{"formula": "TaAg", "sg": "Pm-3m", "xc": "PET-OMat-S (machine-learned potential)", "enthalpy of mixing ΔH_mix with respect to pure Im-3m tantalum and Im-3m silver [meV/atom]": 600.6}